Calculated properties

1. Pt7In3 [C2/m], +0.8% uniaxial strain along [010]: SevenNet-0 (machine-learned potential) volume 17.0 Å³ per atom